1. ruthenium niobium telluride Ru3Nb3Te8 (space group R3): r2SCAN+rVV10 V/N 25.9 Å³ per atom
2. bismuth manganese oxide BiMnO3 (space group R3m): r2SCAN+U+rVV10 calculated density 8.23 g cm⁻³, DOS(EF) 0.12 per eV per atom; vs measured: BiMnO3 (perovskite): density = 8.43 g/cm³ (from unit-cell volume)
3. barium fluoride BaF2 (space group P6_222): DFT (PBE) calculated density 5.52 g cm⁻³, signed distance to the hull of all other phases (positive above) 312 meV atom⁻¹, cohesion energy 4.98 eV per atom; vs measured: BaF2 (Fm-3m): cohesive energy = 5.31 eV per atom (heats of formation); BaF2 (fluorite, Fm-3m): density = 4.88 g/cm³ (single crystal, theoretical (X-ray) density)
4. barium lead hafnium oxide Ba2PbHfO6 (space group R32): HSE06 hybrid DFT net spin moment 0.00 μB per atom
5. barium copper vanadium sulfide BaCuVS4 (space group I-4): DFT (PBE) ΔHf -1.15 eV per atom
6. Rb3K2Mn3F12 (space group P2): r2SCAN+U V/N 16.1 Å³ per atom
7. LaAu3Al2 (space group P6/mmm): DFT (PBE) calculated density 10.59 g cm⁻³, cohesion energy 3.98 eV per atom, DOS(EF) 0.50 per eV per atom
8. Sr-Hg-Tl compound Sr3Hg2Tl (space group P4/mmm): r2SCAN meta-GGA V/N 32.0 Å³ per atom